Computed values

| Compound | Symmetry | Functional | Remark | E_mix (ref. La₂Ti₂SiO₉ and La₂Ti₂GeO₉, both C2/m) [meV atom⁻¹] |
|---|---|---|---|---|
| La₄Ti₄SiGeO₁₈ | Cm | r2SCAN+D3(BJ)-ATM | doubtful: the cell and its end members may not have kept one structure | -0.728 |